First-principles data

1. diamond cubic Si (Fd-3m), Re on Si's site, charge 0, spin 1/2, about D2d symmetry, nucleus: Si with 4 Si at 2.35 to 2.36 Å, 3.86 Å from the atom with the most spin, mean of 8 alike: HSE (remark: a mean over unlike nuclei or directions; the isotropic part lacks core polarization) isotropic hyperfine constant a(²⁹Si) -16.4 MHz, b(²⁹Si) (A∥ = a + 2b) -1.85 MHz